{"compound": "GaAlO3", "space_group": "Cc", "method": "SevenNet-0+D3(BJ) (machine-learned potential)", "volume [Å^3/atom]": 13.9}
{"compound": "In2GaAlO6", "space_group": "R3", "system": "neutral Ga-on-Al antisite (GaAl), relative to the pure elements, supercell of 40 atoms", "method": "MACE-MPA-0 (machine-learned potential)", "defect formation energy [eV]": 2.85}